formula	system	theory	remark	result
gas-phase conversion of SiCl3OH to SiCl2(OH)2 via protonolysis by H2O with release of HCl	-	transition-state theory with Eckart tunneling on PBE0-D3(BJ)//ωB97X-D3(BJ)	the same calculation in ωB97M-V missed its lab check on rates; part of the path wasn't followed, so the barrier may be higher	decadic logarithm of the reaction rate constant in cm³ per molecule per second at 100 °C in the high-pressure limit -23.5; decadic logarithm of the reaction rate constant in cm³ per molecule per second at 200 °C in the high-pressure limit -21.5; decadic logarithm of the reaction rate constant in cm³ per molecule per second at 300 °C in the high-pressure limit -20.2; decadic logarithm of the reaction rate constant in cm³ per molecule per second at 400 °C in the high-pressure limit -19.3
N on O's site near the interface of amorphous SiO2 on amorphous InGaZnO4	2.5 Å into the amorphous InGaZnO4 from interface 1, at a site bonded to 1 Ga + 1 In + 1 Zn	DFT-HSE06	one site in one model; a metastable level; a nearby site is lower; a lower state of another sort isn't counted; includes a wider rearrangement of the stack; not converged with the cell's size; this method missed its lab check	Fermi level above the amorphous InGaZnO4 VBM at which charge states +3 and +2 have equal formation energy 1.31 eV; depth of the (+3/+2) defect level below the conduction band edge of amorphous InGaZnO4 1.31 eV; Fermi level above the amorphous SiO2 VBM at which charge states +3 and +2 have equal formation energy 1.68 eV; depth of the (+3/+2) defect level below the conduction band edge of amorphous SiO2 5.79 eV